Calculated properties

## oxygen vacancy near the interface of (0001)-oriented GaN with Al2O3, 1.1 Å into amorphous Al2O3 from interface 2 (N face, (000-1), of GaN)
r²SCAN results
remark: one site in one model; the defect moves or rebonds away from this site; the same calculation in HSE06 missed its lab check
E(+1/0) − EV, with EV of GaN: 0.77 eV